Simulation summary

- Ag3Cu2 (space group P4/nmm): AM05 (remark: doubtful: it includes the strain energy of another functional's geometry) E<sub>form</sub> 0.0 eV atom⁻¹
- orthorhombic ordered Ba<sub>0.25</sub>Ca<sub>0.75</sub>Se (space group Imma): DFT-PBEsol E<sub>form</sub> -2.0 eV atom⁻¹